Crystal; System; Functional; Remark; Result
amorphous Ga-Zn oxide (Ga:Zn = 2:1); "O atom (neighbours Ga at 1.86 Å (which has 4 O), Ga at 1.87 Å (4 O), Zn at 1.98 Å (4 O); 2.4 Å from the defect) at an O vacancy (charge +2; the missing O was bonded to 2 Ga and 1 Zn; nearest metals Zn at 1.7 Å, Ga at 2.2 Å, Ga at 2.6 Å, Ga at 3.1 Å and Zn at 3.1 Å), 1 eV broadening, energy scale calibrated to ZnO's measured peak"; r²SCAN with half a core hole; "not checked against measurements; a learned potential made the glass; includes a lasting rearrangement of the glass"; height of the only peak in the O K-edge absorption cross-section 1.53 Mb
amorphous In-Ga-Zn oxide (In:Ga:Zn = 1:4:1); "O atom (neighbours Ga at 1.79 Å (which has 4 O), Ga at 1.88 Å (5 O), Ga at 2.21 Å (5 O); 3.57 Å from the defect) at an O vacancy (charge +2; the missing O was bonded to 1 In, 2 Ga and 1 Zn; nearest metals In at 2.4 Å, Ga at 2.5 Å, Zn at 2.7 Å, Ga at 2.8 Å and Zn at 3.2 Å), 1 eV broadening, energy scale calibrated to ZnO's measured peak"; r²SCAN with half a core hole; "not checked against measurements; a learned potential made the glass; includes a lasting rearrangement of the glass"; "oxygen K-edge photoabsorption cross section at peak 1 of 4 1.12 Mb; O K-edge XAS peak cross-section (peak 2 of 4) 0.89 Mb; σ_abs at the 3rd of 4 O K-edge peaks 0.57 Mb; O K-edge XAS peak cross-section (peak 4 of 4) 0.53 Mb"
In-Ga-Zn oxide (amorphous, 1:1:2 metal atomic ratio); O atom (neighbours Ga at 1.86 Å (which has 4 O), Zn at 1.97 Å (4 O), Zn at 2.10 Å (4 O), In at 2.39 Å (6 O)), defect-free, quenched sample 7, 1 eV broadening, energy scale calibrated to ZnO's measured peak; r²SCAN with a full core hole; "not checked against measurements; a learned potential made the glass"; "oxygen K-edge photoabsorption cross section at peak 1 of 2 1.59 Mb; O K-edge XAS peak cross-section (peak 2 of 2) 0.44 Mb"
amorphous ternary oxide containing indium and zinc in a mole ratio of 1 to 5; "O atom (of a hydroxyl; neighbours Zn at 2.00 Å (which has 5 O), Zn at 2.00 Å (4 O), Zn at 2.02 Å (4 O); H at 1.022 Å; 1.02 Å from the defect) at interstitial H (charge +1; as a hydroxyl; nearest metals Zn at 2.4 Å, Zn at 2.4 Å, Zn at 2.4 Å, Zn at 2.5 Å and Zn at 2.5 Å), 1 eV broadening, energy scale calibrated to ZnO's measured peak"; r²SCAN with a full core hole; "not checked against measurements; a learned potential made the glass"; height of the only peak in the O K-edge absorption cross-section 1.44 Mb
amorphous In-Zn oxide (In:Zn = 2:1); "O atom (of a hydroxyl; neighbours Zn at 2.12 Å (which has 4 O), In at 2.13 Å (5 O), In at 2.25 Å (6 O); H at 1.023 Å; 1.02 Å from the defect) at interstitial H (charge +1; as a hydroxyl; nearest metals In at 2.6 Å, In at 2.7 Å, In at 2.7 Å, Zn at 2.8 Å and In at 2.9 Å), 1 eV broadening, energy scale calibrated to ZnO's measured peak"; LAK with a full core hole on r²SCAN geometries; "not checked against measurements; a learned potential made the glass; includes a lasting rearrangement of the glass"; "oxygen K-edge photoabsorption cross section at peak 1 of 2 0.95 Mb; O K-edge XAS peak cross-section (peak 2 of 2) 1.17 Mb"
amorphous ternary oxide containing indium and gallium in a mole ratio of 3 to 1; O atom (neighbours Ga at 1.90 Å (which has 5 O), In at 2.12 Å (5 O), In at 2.18 Å (6 O)), defect-free, quenched sample 8, 1 eV broadening, energy scale calibrated to ZnO's measured peak; r²SCAN with a full core hole; "not checked against measurements; a learned potential made the glass"; "oxygen K-edge photoabsorption cross section at peak 1 of 4 1.18 Mb; O K-edge XAS peak cross-section (peak 2 of 4) 0.76 Mb; σ_abs at the 3rd of 4 O K-edge peaks 0.75 Mb; O K-edge XAS peak cross-section (peak 4 of 4) 0.39 Mb"
amorphous InGaZnO4 of low density (5.24 g/cm³); O atom (neighbours Zn at 1.90 Å (which has 4 O), Ga at 1.92 Å (4 O), Zn at 2.02 Å (4 O), Zn at 2.04 Å (4 O)), defect-free, quenched sample 7, 1 eV broadening, energy scale calibrated to ZnO's measured peak; r²SCAN with a full core hole; "not checked against measurements; a learned potential made the glass"; height of the only peak in the O K-edge absorption cross-section 1.22 Mb
Ga2O3 in the amorphous phase; "O atom (neighbours Ga at 1.88 Å (which has 5 O), Ga at 1.89 Å (4 O), Ga at 1.95 Å (4 O); 2.91 Å from the defect) at an O vacancy (charge 0; the missing O was bonded to 3 Ga; nearest metals Ga at 2.1 Å, Ga at 2.1 Å, Ga at 2.3 Å, Ga at 3.0 Å and Ga at 3.2 Å), 1 eV broadening, energy scale calibrated to ZnO's measured peak"; r²SCAN with a full core hole; "not checked against measurements; a learned potential made the glass"; "oxygen K-edge photoabsorption cross section at peak 1 of 2 1.63 Mb; O K-edge XAS peak cross-section (peak 2 of 2) 0.40 Mb"
In-Ga-Zn oxide (amorphous, 4:1:1 metal atomic ratio); "O atom (neighbours In at 2.14 Å (which has 5 O), In at 2.20 Å (6 O), In at 2.26 Å (6 O), In at 2.27 Å (5 O); 3.6 Å from the defect) at an O vacancy (charge +2; the missing O was bonded to 3 In; nearest metals In at 2.3 Å, In at 2.4 Å, In at 2.8 Å, In at 3.6 Å and In at 3.6 Å), 1 eV broadening, energy scale calibrated to ZnO's measured peak"; r²SCAN with a full core hole; "not checked against measurements; a learned potential made the glass; includes a lasting rearrangement of the glass"; "oxygen K-edge photoabsorption cross section at peak 1 of 2 0.97 Mb; O K-edge XAS peak cross-section (peak 2 of 2) 0.85 Mb"
amorphous ternary oxide containing indium and zinc in a mole ratio of 1 to 1; O atom (neighbours Zn at 1.98 Å (which has 4 O), In at 2.15 Å (5 O), In at 2.16 Å (5 O), Zn at 2.20 Å (5 O)), defect-free, quenched sample 6, 1 eV broadening, energy scale calibrated to ZnO's measured peak; r²SCAN with a full core hole; "not checked against measurements; a learned potential made the glass"; "oxygen K-edge photoabsorption cross section at peak 1 of 2 0.69 Mb; O K-edge XAS peak cross-section (peak 2 of 2) 1.02 Mb"
amorphous ternary oxide containing indium and gallium in a mole ratio of 1 to 2; "O atom (of a hydroxyl; neighbours Ga at 1.86 Å (which has 4 O), Ga at 1.88 Å (5 O); H at 0.994 Å; 0.99 Å from the defect) at interstitial H (charge +1; as a hydroxyl; nearest metals Ga at 2.5 Å, Ga at 2.6 Å, Ga at 2.8 Å, Ga at 2.9 Å and In at 3.1 Å), 1 eV broadening, energy scale calibrated to ZnO's measured peak"; r²SCAN with half a core hole; "not checked against measurements; a learned potential made the glass; includes a lasting rearrangement of the glass"; "oxygen K-edge photoabsorption cross section at peak 1 of 3 1.07 Mb; O K-edge XAS peak cross-section (peak 2 of 3) 0.96 Mb; σ_abs at the 3rd of 3 O K-edge peaks 1.08 Mb"
amorphous Ga-Zn oxide (Ga:Zn = 5:1); O atom (neighbours Ga at 1.85 Å (which has 4 O), Ga at 1.87 Å (4 O), Zn at 2.00 Å (4 O)), defect-free, quenched sample 7, 1 eV broadening, energy scale calibrated to ZnO's measured peak; r²SCAN with half a core hole; "not checked against measurements; a learned potential made the glass"; "oxygen K-edge photoabsorption cross section at peak 1 of 2 1.54 Mb; O K-edge XAS peak cross-section (peak 2 of 2) 0.87 Mb"